First-principles data

## Na₂Mo₂O₇ (sodium dimolybdate) (C2/m, No. 12)
GGA-PBEsol results
formation energy from the elements: -2.0 eV per atom
measured: Na2Mo2O7 (Cmce): formation enthalpy -2245.1 kJ/mol (298 K)

## RePTe (Pmn21)
r2SCANh results
formation energy from the elements: -0.2 eV per atom

## GeIr₂O₆ (Pmma, No. 51)
r²SCAN results
formation energy from the elements: -1.2 eV per atom

## CoSbS₃ (Pnma, No. 62)
r²SCAN results
formation energy from the elements: -0.4 eV per atom

## Ni3Ir2Zn4GeSb (Cmmm)
r²SCAN results
formation energy from the elements: -0.2 eV per atom

## MgNiIr (Cmcm)
GGA-PBEsol results
formation energy from the elements: -0.3 eV per atom

## Li5Au6Al (P2/m)
r²SCAN results
formation energy from the elements: -0.5 eV per atom

## AcAl₃Te₆ (P4/ncc, No. 130)
r2SCAN+rVV10 results
formation energy from the elements: -0.9 eV per atom

## TaS₃ (tantalum trisulfide) (P-1, No. 2)
r2SCAN+rVV10 results
formation energy from the elements: -0.9 eV per atom

## Bi₃NbO₇ (C222₁, No. 20)
r²SCAN results
formation energy from the elements: -1.8 eV per atom

## Na₂TlHf₆N₉ (P-31m, No. 162)
GGA-PBEsol results
formation energy from the elements: -1.4 eV per atom

## CoNi₅Ge₃ (P6₃/mcm, No. 193)
r²SCAN results
formation energy from the elements: -0.2 eV per atom

## Heusler Ru₂TaGa (Fm-3m, No. 225)
r2SCANh results
formation energy from the elements: -0.8 eV per atom

## Sr₃Bi₂Al₂O₃ (R32, No. 155)
r²SCAN results
formation energy from the elements: -2.2 eV per atom

## Co₃Ir₄Al (P4/mmm, No. 123)
r²SCAN results
formation energy from the elements: -0.2 eV per atom

## Li₃₁Zr₁₆N₃₁ (Cm, No. 8)
r²SCAN results
formation energy from the elements: -1.3 eV per atom